Simulation summary

SevenNet-l3i5 (machine-learned potential) gives ordered Si0.5Ge0.5O2 in Cmmm an E_form of -2.10 eV/atom.